{"compound": "beta-Ni2P2O7", "method": "r2SCAN+U shifted to the HSE06 gap", "refractive index at 589 nm (at 7° from c)": 1.74, "refractive index at 589 nm (along b)": 1.76, "refractive index at 589 nm (nearly perpendicular to the bc plane)": 1.76}
{"compound": "NaPuBr4", "space_group": "C2/m", "method": "r2SCAN+rVV10", "net magnetic moment [μB per atom]": 0.00}